PBEsol run on Cu4Zn2Si2Se5S3 (space group P1), +2.25% shear strain between [001] and [100] (remark: without LO-TO splitting) finished: top optical phonon = 473 cm-1
PET-OMat-S (machine-learned potential) run on ordered CdS₀.₂₅Se₀.₇₅ (space group R3m), -1% (0001) biaxial strain finished: lowest optical phonon at the zone centre (negative if imaginary) = 28.06 cm⁻¹
PET-OMAD-S (machine-learned potential) run on Li-Mg-La-Pd compound LiMgLaPd₂ (space group I-4m2), +0.8% strain applied along the [100] axis (remark: without LO-TO splitting) finished: top optical phonon = 404 cm-1
LDA run on Cu₅SbTe₂ (space group I4/mmm), same cell size and shape as Ni₅SbTe₂ finished: density of states within about 0.2 eV of the Fermi level = 0.336 states/eV per atom
r2SCAN run on ordered AlP₀.₈₇₅As₀.₁₂₅ (space group F-43m) finished: calculated smallest direct gap = 1.755 eV
PBEsol run on Cs3KGaI5 (space group P1) finished: bulk modulus = 10 GPa
HSE06 run on BeCu₄S₄Te (space group R3m) finished: energy of formation = -0.28 eV/atom
PBEsol run on HfSi5C6 (space group R3) finished: volume = 11.1 Å³/atom